Cd3Zn3SSe5 in Cm | Stillinger-Weber (force field) | bulk modulus B: 62 GPa
B2PN in Pm | PET-OMAD-S (machine-learned potential) (remark: doubtful: it includes the strain energy of another functional's geometry) | formation energy per atom: -0.26 eV per atom
IBrCl2 in P-1 | r2SCAN+D4 | formation energy per atom: -0.38 eV per atom
C6H5FN2O2 in P21/c | r2SCAN+D3(BJ) | formation energy per atom: -0.22 eV per atom
MnCo in Pm-3m, uniaxially strained by +4.5% along [001] | r2SCAN | total magnetic moment per atom: 2.03 Bohr magnetons per atom
K3SeF in Pm-3m | WC | electron effective mass: 0.29 m₀
KAlO2 in Pbca, biaxial ε_∥ = -0.8%, (001) plane | r2SCAN | largest O–ligand distance in the first coordination shell: 1.761 Å | lattice strain perpendicular to the (001) planes: 0.721 %
IrCo2PtSi4 in Pmmm, cell parameters taken from IrCo2NiSi4 | PBEsol | electronic density of states near the Fermi level (within about 0.2 eV): 0.608 states/eV per atom | spin polarisation near the Fermi level: -14.61 % | maximum atom-resolved spin moment: 0.297 μ_B
Mo2Se3Te in R3m | PBEsol+DMFT | largest persistent d-electron local moment in the paramagnet: 0.000 μ_B | maximum short-time (τ = 0) d-shell moment: 1.786 μ_B
Cd4Ag4Bi3Sb in I4mm, cell parameters taken from Mg4Ag4Bi3Sb | PBEsol | bulk modulus B: 72 GPa
Zr2PtPd in P21/m | r2SCAN (remark: doubtful) | electronic density of states near the Fermi level (within about 0.2 eV): 0.434 states/eV per atom
AgCuZnSnSe4 in P1 | PET-OMat-S (machine-learned potential) | formation energy per atom: -0.38 eV per atom
Ni7AuIn4 in P-6m2 | r2SCAN | formation energy per atom: 0.02 eV per atom
2H-ScCuO2 in P63/mmc | AM05 | computed bandgap energy: 2.37 eV [measured: ScCuO2 (phase not stated): optical gap = 3.3 eV]
C5BCl2MnO5 in Fdd2 | HSE06+D3 | largest O–ligand distance in the first coordination shell: 1.143 Å
LaFeSi3 in I4mm, uniaxially strained by -4.5% along [110] | r2SCAN | electronic density of states near the Fermi level (within about 0.2 eV): 0.435 states/eV per atom | longitudinal stress in uniaxial tension (+) or compression (−): -9.466 GPa
CsHgCl3 in Pm-3m, cell parameters taken from CsPbCl3 | PBEsol | electronic density of states near the Fermi level (within about 0.2 eV): 0.178 states/eV per atom | isotropic shear modulus μ (Hill approximation): 6.17 GPa | VRH Young's modulus: 15.54 GPa | C11: 16.72 GPa | C12: 7.82 GPa | Voigt-Reuss-Hill Poisson ratio ν_VRH: 0.260
MnRu2Ga in R-3m, biaxial ε_∥ = +1.5%, (10-10) plane | MS-PBEl | total magnetic moment per atom: 0.00 Bohr magnetons per atom
NbNiMo4 in Cmmm | r2SCAN | mass per unit volume: 9.683 g/cm^3 | average nearest-neighbor distance: 2.667 Å | a-axis lattice constant: 4.480 Å | lattice parameter b: 9.316 Å | lattice constant c: 4.400 Å | ⟨d_NN⟩ (Ni site, 8-fold coordination): 2.736 Å
PbCd4Se5 in Imm2, -1.5% uniaxial strain along [001] | TM | hole effective mass (harmonic mean over directions): 2.685 m₀
Y2Zn2In in P4/mbm | PET-OMat-S (machine-learned potential) | C44: 48.88 GPa | Voigt-Reuss-Hill Poisson ratio ν_VRH: 0.238 | longitudinal sound speed in the polycrystalline material: 4.341 km/s | polycrystalline transverse sound velocity: 2.547 km/s | elastic-constant Debye temperature T_D: 295.7 K
Ca2B2SiO7 in P-421m, uniaxially strained by -2% along [100] | G0W0+BSE | refractive index at λ = 589 nm from the Bethe–Salpeter equation: 1.760
COS in R3m | LDA | average volume per atom: 17.8 Å^3/atom
KTlCdSnS4 in I222 | r2SCAN | electron effective mass: 0.62 m₀